We ran SCAN on the strontium calcium tin oxide SrCaSn2O6 in P4/mmm, no. 123 (at the lattice parameters of SrCaRu2O6) and found that its calculated bandgap is 3.32 eV.
When MgCd2ZnS4 in Pmmm (at 3 GPa) is calculated with DFT-HSE06, the calculated bandgap is 1.25 eV.
We ran DFT (LDA) on indium monosulfide in I4/mcm, no. 140 ([110] axis strained uniaxially by -0.75%) and found that its calculated bandgap is 0.00 eV. In the lab, unstrained InS (β, orthorhombic, Pnnm) shows a band gap of 2.07 eV (indirect).
When Ga2Al2AsP3 in Fmm2, no. 42 ([010] axis strained uniaxially by +2%) is calculated with HSE06@PBE (remark: doubtful: the k-points may have missed a band edge, or a crossing of bands), the calculated bandgap is 2.06 eV.
When BiSbSe3 in Pmc21, no. 26 is calculated with DFT-PBE, the calculated bandgap is 0.75 eV.
We ran DFT-PBEsol on AsTaO4 in Cmmm, no. 65 and found that its calculated bandgap is 0.82 eV.
We ran DFT-PBEsol on BaGa2Al2 intermetallic in Imm2, no. 44 and found that its calculated bandgap is 0.00 eV.
We ran DFT-PBEsol on a sheet of tungsten molybdenum oxide WMoO6 (strained +0.75% along both in-plane axes) and found that its calculated bandgap is 1.29 eV.
We ran HSE06@PBE on the indium aluminum antimonide InAlSb2 in Cm, no. 8 (under biaxial strain of -1.5% in the (010) plane) and found that its calculated bandgap is 1.00 eV.
When GaGe2SbTe5 in P3m1, no. 156 (at the lattice parameters of ScGe2SbTe5) is calculated with HSE03, the calculated bandgap is 0.00 eV.
We ran DFT-PBE on cubic germanium telluride and found that its calculated bandgap is 0.35 eV. As measured, GeTe (amorphous) has an optical gap of 0.7 eV (298 K, Tauc extrapolation, optical absorption).
We ran PBE0@PBE on Mg3PSb in P3m1 and found that its calculated bandgap is 1.82 eV.
We ran LAK on rock-salt yttrium phosphide in Fm-3m, no. 225 and found that its calculated bandgap is 0.00 eV. Experiment gives it a band gap of 1.0 eV.
When Nb4AsP3 in C2, no. 5 (under biaxial strain of +0.75% in the (010) plane) is calculated with DFT-PBEsol, the calculated bandgap is 0.00 eV.
When Al2AsP in P-4m2 (+3% uniaxial strain along [001]) is calculated with PBE0@PBE, the calculated bandgap is 2.38 eV.
We ran optB88-vdW on B2 AgY and found that its calculated bandgap is 0.00 eV. In the lab, AgY (Pm-3m) shows a band gap of 0 eV (B2 (CsCl type), a metal, no gap).
We ran DFT-PBE on Y2CoAg intermetallic in P4/mmm, no. 123 and found that its calculated bandgap is 0.00 eV.
We ran GW (G0W0@PBE) on cubic zinc sulfide ([110] axis strained uniaxially by +0.5%) and found that its calculated bandgap is 3.10 eV. In experiments on unstrained ZnS (sphalerite, F-43m), the band gap is 3.6 eV.
When Cd5ZnS5Se in P2 (-1.5% uniaxial strain along [001]) is calculated with HSE06@PBE, the calculated bandgap is 1.97 eV.
We ran DFT-PBE on Co3Ge2Se2 in R-3m and found that its calculated bandgap is 0.00 eV.
When HfWN2 in P-6 is calculated with DFT-PBE, the calculated bandgap is 0.00 eV.
When GeSiO4 in Cmmm, no. 65 ([100] axis strained uniaxially by +2%) is calculated with DFT (LDA), the calculated bandgap is 3.29 eV.
When antiperovskite Li3OF in Pm-3m is calculated with DFT (LDA), the calculated bandgap is 4.95 eV.
When yttrium orthoaluminate in I4/mcm, no. 140 is calculated with GW (G0W0@PBE), the calculated bandgap is 5.50 eV.